Simulation summary

At the TASK on r2SCAN geometries level, 3C-SiC (F-43m) with Be on 3.12% of the Si sites (1.5×10²¹ cm⁻³) (periodic array of neutral dopants, at the undoped r2SCAN lattice, site symmetry 3m, no spin-orbit coupling) (remark: not checked against measurements; another form is close in energy, and other methods may prefer it; its carriers are neither clearly free nor bound) shows a CBM shift upon doping, with host-core alignment of 0.155 eV, a spectral weight retained by the conduction band edge of 99 %, a percentage contribution of beryllium to the conduction band minimum (CBM) of 0.6 % and a difference in conduction band edge energy between spin channels (minority minus majority) of 0.006 eV.